{"compound": "LaBi3O4S2", "space_group": "P2_1", "method": "DFT-r2SCAN", "net magnetic moment μ [μ_B/atom]": 0.0}
{"compound": "Ca8Si19O40F12", "space_group": "P1", "method": "PBEsol, of the electrons alone, at long wavelengths", "refr. index": 1.551, "Δn": 0.011}
{"compound": "Li5Pt3Sb3", "space_group": "R3m", "method": "DFT-r2SCAN", "volume [Å^3/atom]": 18}
{"compound": "KICl2 (potassium dichloroiodate)", "space_group": "P6_3/mmc", "system": "gap: HSE06, wavelength: 589, thickness: 500", "method": "PBE with independent particles and HSE06's gap", "independent-particle electronic dielectric constant": 3.11}